First-principles data

* CsKPdSi2 in P-6m2: rev-vdW-DF2 formation energy per atom 0.05 eV per atom
* B5P3Sb2 in R3m: HSEsol calculated band-gap energy 0.69 eV
* LaZn3 in P63/mmc, keeping the LaAl3 lattice: r2SCAN meta-GGA density of states within about 0.2 eV of the Fermi energy 0.802 states/eV per atom
* Rb2CrF5 in P4/mmm, +4.5% isotropic strain within the (001) plane: DFT-LDA highest spin magnetic moment among all atomic sites 2.927 μB
* TiMoN in Pmn21: PET-OMAD-S (machine-learned potential) Voigt–Reuss–Hill shear modulus 120.2 GPa, E_Hill 309.2 GPa, ν_VRH 0.286, polycrystalline longitudinal elastic wave velocity v_l 7.339 km s⁻¹, shear sound speed (polycrystalline) 4.017 km s⁻¹, Debye temperature from elastic constants 587.0 K
* Ca2IrB in R3m: SevenNet-l3i5 (machine-learned potential) volume per atom 23.7 Å³/atom
* Ca2ScAg3 in P4/mmm: DFT (PBEsol) density of states within about 0.2 eV of the Fermi energy 0.750 states/eV per atom, Voigt–Reuss–Hill shear modulus 21.64 GPa, E_Hill 57.24 GPa, elastic stiffness c11 72.37 GPa, elastic stiffness c12 47.02 GPa, elastic stiffness c13 41.47 GPa
* Re2CoSn3 in Cmmm: r2SCAN meta-GGA volume per atom 19.2 Å³/atom
* Ru2Co2Ni in P2/m, -3% biaxial strain in the (001) plane, other dimensions held: PBEsol+SOC magnetic moment per atom 0.70 Bohr magnetons per atom
* HfSi2C3 in Pmm2: DFT (PBEsol) volume per atom 12.0 Å³/atom
* Sr5N2S2 in C2/m: DFT (PBEsol) (remark: doubtful) mean high-frequency relative permittivity 5.942, zero-frequency electronic refractive index (directional average) 2.438
* Rb4AuI2Cl in P2/m: r2SCAN meta-GGA mean high-frequency relative permittivity 2.779, zero-frequency electronic refractive index (directional average) 1.667